Simulation summary

| Formula | Space group | System | Theory | net magnetic moment μ [μ_B/atom] |
|---|---|---|---|---|
| Co1 Fe3 Mn1 Ni1 | P4mm | (001) in-plane biaxial strain of +1.6% | rMS-RPBEl | 1.9 |
| Mn1 O1 | Cm | at a pressure of 2 GPa | BLYP | 0.0 |
| Mn4Co5 | I4/mmm | +2.4% uniaxial strain along [100] | r²SCAN | 2.5 |
| Ba1 F6 Mo1 | R$\bar{3}$ | +3.38% [11$\bar{2}$0]/[0001] shear strain | GGA-PBEsol | 0.2 |